Calculated properties

TiSi (Pnma, orthorhombic), mode I cleavage on (100), FeB type structure in the b < c < a setting, separation across a 0.96 Å gap, Ti/Ti terminations / r2SCAN meta-GGA (remark: r2SCAN probably overstates the clean faces' magnetism) / decohesion stress at 1.05 Å opening without atomic relaxation 27.4 GPa / decohesion stress at 1.4 Å opening without atomic relaxation 21.1 GPa / decohesion stress at 1.9 Å opening without atomic relaxation 11.3 GPa / decohesion stress at 2.6 Å opening without atomic relaxation 5.62 GPa / decohesion stress at 3.6 Å opening without atomic relaxation 2.02 GPa
bare AlN(10-10), surface N atom (bonded to 3 Al, and to Hf of the adsorbate; 0.2 Å above the adsorbate-free surface's top heavy atom; one of 2 alike) beside reacted HfCp(NMe2)3 (split into C9H17HfN2 (on Al and N) and C2H6N (on Al)), coverage 0.59 per nm² / r2SCAN ΔSCF on r2SCAN+rVV10 geometries (remark: its lab check passed, but had no case like this; other products may be lower) / N 1s binding energy (referenced to the vacuum level of the adsorbate-free surface, calibrated to one measured line) 401.08 eV / N 1s relative binding energy (substrate line set to zero) -0.03 eV / initial-state contribution to the N 1s core-level shift relative to the substrate peak 0.19 eV / final-state relaxation term in BE(N 1s) − BE(substrate N 1s) -0.22 eV
hexagonal La2O3, Ge atom occupying a La lattice site adjacent to a Ge atom occupying a La lattice site (GeLa–GeLa), charge +1, spin 1/2, about C1 symmetry, nucleus: O with 1 Ge at 1.87 Å and 5 La at 2.76 to 3.03 Å, 1.87 Å from the atom with the most spin / PBEsol on HSE06 geometries (remark: this charge is never the stable one) / ¹⁷O hyperfine coupling (Axx + Ayy + Azz)/3 -42.6 MHz / uniaxial hyperfine constant b of the oxygen-17 nucleus (A∥ = a + 2b) -20.5 MHz / ¹⁷O quadrupolar coupling constant CQ -4.26 MHz / net unpaired spin inside the atomic Voronoi polyhedron 0.136 electrons
loss of one H atom from adsorbed HCHO to the Ru(0001) surface, leaving HCO* and H*, at an oxygen precoverage of 11.8 atoms per nm², supercell area of 1.02 nm² / harmonic transition-state theory on rev-vdW-DF2 (remark: this method missed its lab check on clean surfaces' barriers; the barrier may be too high, as the path starts above the reactants' lowest state; any barrier to entering the layer is left out) / log10(sr) at 300 °C, with sr the reactive sticking coefficient without blocking by the layer -5.0
reaction Ni(CO)4(g) + Al(CH3)3(g) → NiAl(s) + 3/2 C2H6(g) + 4 CO(g) / RPBE//rev-vdW-DF2 (remark: this method missed its lab check, putting depositions too far uphill) / reaction energy from total electronic energies 0.51 eV / Gibbs free energy change at 200 °C for gaseous reactants and products each at 1 bar -1.47 eV / Gibbs free energy change at 300 °C for gaseous reactants and products each at 1 bar -1.87 eV / Gibbs free energy change at 400 °C for gaseous reactants and products each at 1 bar -2.26 eV
amorphous InGaZnO4 of low density (5.24 g/cm³), O atom (neighbours In at 2.11 Å (which has 6 O), In at 2.16 Å (5 O), In at 2.17 Å (6 O), In at 2.37 Å (6 O)), defect-free, quenched sample 8, 1 eV broadening, energy scale calibrated to ZnO's measured peak / r2SCAN with a full core hole (remark: not checked against measurements; a learned potential made the glass) / maximum cross-section σ_max of the 1st of 3 O K-edge absorption peaks 1.37 Mb / O K-edge XANES peak height (absolute cross section, 2nd of 3 peaks) 1.03 Mb / σ_abs at the 3rd of 3 O K-edge peaks 0.38 Mb
gas-phase MoH(O)2Cl···BH3 adduct formed prior to ligand exchange to MoH2(O)2 and BH2Cl, singlet spin state / ωB97X-D3(BJ) / entropy with respect to the infinitely separated reactants (298 K, 1 bar) -151.2 J/(mol K) / Mo–B distance for the extra bond between the two reactants 2.40 Å / Mayer bond order of the extra molybdenum–boron bond connecting the two reactant fragments 0.26 / O–B distance for the extra bond between the two reactants 1.43 Å / Mayer bond order of the extra oxygen–boron bond connecting the two reactant fragments 0.95 / Hirshfeld fragment charge (first reactant) 0.07 e
thermal atomic layer deposition of Ir on Ir(111) from Ir(CH2CHCH2)3 and NH3, with Ir(CH2CHCH2)3 dosed first, doses: 10 Pa for 2 s then 100 Pa for 10 s, with 5 s purges / a mean-field microkinetic model on r2SCAN+rVV10//rev-vdW-DF2 (worse than guessing on published processes) (remark: this model missed its lab check; the precursor already loosens a ligand as it lands; the model has no sink for the precursor's carbon, so any that stays limits growth; no growth of Ir, with solid C favoured; that may be false, as this functional puts deposition too far uphill) / net GPC (Ir, 200 °C) 0.0082 atoms/nm²
dissociation of adsorbed SiH2N(CH3)2 into adsorbed SiHN(CH3)2 and H on Mo/Si-terminated tetragonal MoSi2(110) / RPBE//rev-vdW-DF2 (remark: not checked against measurements) / ΔE_rxn (species adsorbed separately) 0.02 eV
monoclinic ZrO2 (P21/c), Nb on Zr's site next to Sc on Zr's site, charge -1, spin 1/2, about C1 symmetry, nucleus: O with 1 Nb at 2.04 Å and 2 Zr at 2.05 to 2.18 Å, 2.04 Å from the atom with the most spin / HSE06 hybrid DFT / ¹⁷O A-tensor eigenvalue of smallest magnitude -4.18 MHz / intermediate-magnitude principal value of the ¹⁷O hyperfine tensor 5.11 MHz / ¹⁷O HFC principal value Aii (greatest in magnitude) 5.87 MHz / core-polarisation term of the isotropic ¹⁷O HFCC 0.77 MHz
Ge dangling bond (backed by two Si and one Ge) with N in place of the Ge near the interface of SiO2 on relaxed Si0.5Ge0.5(001), 0.9 Å deep in Si0.5Ge0.5, measured from interface 1 / HSE06 hybrid DFT (remark: one site in one model; shallow levels aren't counted) / stable charge state q for EF anywhere in the Si0.5Ge0.5 band gap 0.00 e
α-cristobalite SiO2(101) with 4.9 single silanols per nm², O atom (in C2H6ClO3Si; bonded to O and Si) of the adsorbed product of the step O-SiMe2Cl* + O3 → O-SiMeCl(OOOMe)* (earlier: SiMe2Cl2 binds at O-H and loses Cl as HCl), coverage 0.61 per nm² / r2SCAN ΔSCF on r2SCAN+rVV10 geometries (remark: its lab check passed, but had no case like this; the product may have lower forms; less sure, as electrons probably drifted into a level that the hole pulls down) / O 1s binding energy (referenced to the vacuum level of the adsorbate-free surface, calibrated to one measured line) 538.80 eV / O 1s relative binding energy (substrate line set to zero) 0.82 eV / final-state relaxation term in BE(O 1s) − BE(substrate O 1s) -0.54 eV
an O vacancy with added N near the interface of SiO2 on Si0.75Ge0.25(001) strained to Si, 0.3 Å into the Si0.75Ge0.25 from interface 1 / HSE06 hybrid DFT (remark: one site in one model; not checked against measurements) / defect passivation energy with a reservoir of N2 molecules and a mid-gap Fermi level in Si0.75Ge0.25 (negative for an exothermic reaction) -1.08 eV / defect passivation reaction energy from NH3 evolving 3/2 H2, exothermic negative, EF at midgap of Si0.75Ge0.25 0.03 eV
the reaction Ru(Me-amd)* → Ru* + Me-amd* on Al/Ru-terminated RuAl(110), Me-amd: N,N'-dimethylacetamidinate / optB88-vdW//rev-vdW-DF2 (remark: the same calculation in rev-vdW-DF2 missed its lab check) / activation energy from the adsorbed reactant 0.65 eV
AlTi2C (P63/mmc, hexagonal), Zn diffusion by exchange with a vacancy, occupying the Al lattice site, associated with a missing Al atom / optB86b-vdW on r2SCAN geometries (remark: the same calculation in r2SCAN missed its lab check) / activation energy of diffusion at a fixed vacancy concentration 0.75 eV
amorphous-phase CaMgSi2O6, reaction Si-O + HF → Si-F + H-O of one molecule with one Si-O bond, averaged over 2 representative bonds / r2SCAN on r2SCAN+rVV10 geometries (remark: barely checked against measurements; a learned potential made the glass; probably about 0.2 eV too low, to judge by coupled cluster on molecules; the search is unsure in glasses with a metal; many such bonds gave no path; the molecule may have easier ways to react) / transition state energy ETS (referenced to the free gas and pristine glass) 0.89 eV
HfO2 in the antipolar Pbca structure, dual-substituted on the cation sublattice with 3.12% Sr and 3.12% W, unstressed, disorder represented by a single Hf30SrWO64 quasirandom cell / r2SCAN+rVV10 (remark: not checked against measurements) / shortest pseudocubic lattice parameter 5.005 Å / bpc (apc ≤ bpc ≤ cpc) 5.062 Å / long-axis lattice parameter of the pseudocubic cell 5.226 Å
α-In2Se3-type monolayer of In2S2Se (S-In-Se-In-S from the bottom), initialized polar with the tetrahedrally coordinated metal underneath the octahedrally coordinated one, then relaxed / r2SCAN meta-GGA (remark: not checked against measurements; another form is lower than the polar one) / unit-cell parameter 3.932 Å / thickness t between the top and bottom planes of atoms 6.53 Å / middle anion height relative to the mean metal height, up positive 0.389 Å / out-of-plane 2D polarization (positive upward) -12.92 pC/m / electrostatic potential offset of the upper vacuum from the lower vacuum -1.459 V
slab model of the tetragonal ZrO2 (101) surface (P42/nmc, free-standing, 6 cation layers), hkl for a 3.6 × 3.6 × 5.2 Å cell, adsorbate-free, 2 Zr → Ga substitution + 1 O vacancy per 45 Å² cell, Ga in cation layer 1 from the surface / r2SCAN+rVV10 (remark: not checked against measurements; the k-mesh can miss a band edge) / depth of the valence band maximum below the vacuum level of the face near the dopants 7.30 eV / ionization energy at the surface far from the dopants 7.16 eV / EA (surface nearest the dopants) 3.29 eV / electron affinity of the far surface 3.15 eV / calculated Eg (counting any surface states) 4.01 eV
Ga dangling bond (backed by three N) with added SH near the interface of Al2O3 on Al0.25Ga0.75N(0001), distance from interface 1 0.8 Å, within Al0.25Ga0.75N, (0001) Ga-face in contact with Al2O3 / HSE06 hybrid DFT (remark: one site in one model; the glass itself may hold the carrier; a lower structure may be missing; the passivant also bonds to other atoms; the passivant doesn't stay bonded at the defect; the defect moves or rebonds away from this site; a nearby site is lower; a lower state of another sort isn't counted; its depth differs with its charge; this method missed its lab check) / Et − Ev (+2/+1), Al0.25Ga0.75N 0.65 eV
α-Al2O3 (0001) (hydroxylated, bridging OH: 15.3 nm⁻²), Hf atom (in a molecule with no bond to the surface; bonded to O and 11 C) of intact adsorbed Hf(MeCp)2Me(OMe), adsorbed at a surface density of 0.73 × 10¹⁴ per cm² / HSE06 ΔSCF on r2SCAN+rVV10 geometries (remark: its lab check passed, but had no case like this; its calibration, in a metal, may not carry over; less sure for a transition metal in a compound) / Hf 4f7/2 binding energy (referenced to the vacuum level of the adsorbate-free surface, calibrated to one measured line) 20.06 eV
Li/P co-doped zinc-blende GaN (4.17% Li and 4.17% P, as fractions of cation sites), unstressed, disorder represented by a single Ga44Li2P2N48 quasirandom cell / DFT-LDA (remark: not checked against measurements) / energy referenced to the wurtzite polymorph 34.7 meV per formula unit
Ni2Al3 (P-3m1), V migration by the vacancy mechanism, on Al's site, paired with a vacancy of Al / RPBE on r2SCAN geometries (remark: the same calculation in r2SCAN missed its lab check; an upper bound) / activation energy of diffusion at a fixed vacancy concentration 0.54 eV
ordered Hf0.5Zr0.5O2 (Pc, monoclinic), C atom occupying an O lattice site adjacent to a La atom occupying a Zr lattice site (CO–LaZr), polar orthorhombic phase, Hf and Zr in alternate (001) planes, charge 0, spin 1/2, on the O site with 1 Hf and 2 Zr at a mean 2.11 Å, about C1 symmetry, nucleus: Hf with 6 O at 1.99 to 2.28 Å and 1 C at 2.16 Å, 2.16 Å from the atom with the most spin / DD-PBE0 on HSE06 geometries / net unpaired spin inside the atomic Voronoi polyhedron -0.003 electrons